{"compound": "monoclinic hafnia", "space_group": "P2_1/c, #14", "system": "(Si(Hf) + Cu(i)) complex, charge +1, atom: Cu with 5 O at 1.93 to 2.21 Å, 1 Si at 2.34 Å and 1 Hf at 2.80 Å, part of the defect", "method": "r²SCAN", "ground-state q_Bader(Cu) [e]": 0.67}